DFT results

[GGA-PBE] SnGeSiN4 [Pm], -2.4% biaxial strain in the (100) plane (remark: doubtful): direction-averaged hole mass mh (harmonic mean) = 3.019 m₀
[optB88-vdW] Cu4InGa3O8 (copper indium gallium oxide) [P-3m1, no. 164], biaxially strained by +1% in the (10-10) plane (remark: doubtful): direction-averaged hole mass mh (harmonic mean) = 1.805 m₀
[AM05] GeSi2N4 [R3m, no. 160]: direction-averaged hole mass mh (harmonic mean) = 0.862 m₀
[GGA-PBEsol] cubic perovskite CsGeCl3: direction-averaged hole mass mh (harmonic mean) = 0.055 m₀